First-principles data

formula	symmetry	system	functional	calculated minimum direct energy gap [eV]	observed
ordered In0.5Ga0.5Se	P-3m1, trigonal	free-standing 2D crystal, 3 layers	PBE+D3	0.915	-
Ga2O3 (gallium sesquioxide)	-	(100)-oriented film, about 12 Å thick	HSE06@PBE	3.969	-
InBi2SbS2Te4	Pm, monoclinic	free-standing 2D crystal, 1 layer	PBE+D3(BJ)	0.853	-
LiSi2N3(110) surface	Cmc21, orthorhombic	4.6 Å film	revTPSS	3.618	-
SnSb2Te4	R-3m	sheet, 1 layer	rev-vdW-DF2	0.830	-
ordered W0.25Mo0.75O3	Amm2, orthorhombic	free-standing 2D crystal, 1 layer	HSE06@PBE	2.549	-
AsPTe3	C2/m, monoclinic	free-standing 2D crystal, 1 layer	HSE06@PBE	1.073	-
rock-salt MgSe	Fm-3m	(001) surface, 8.2 Å film	DFT-LDA	2.097	bulk MgSe (zincblende, F-43m): band gap = 4.0 eV
cuprite (red copper oxide)	-	(111) face, 7.3 Å film	DFT-LDA	0.609	bulk Cu2O (Pn-3m): band gap = 2.1 eV (direct)
InGaZnO4 (indium gallium zinc oxide)	R3m, rhombohedral	(11-20) face, 6.7 Å film	DFT-LDA	1.584	bulk InGaZnO4 (R-3m): band gap = 3.5 eV (single crystal)
ordered GaSe0.5S0.5	P3m1, trigonal	free-standing 2D crystal, 1 layer	HSE06@PBE	3.232	-
WMo2S6 (tungsten molybdenum sulfide)	Cm, monoclinic	free-standing 2D crystal, 2 layers	HSE06 hybrid DFT	1.721	-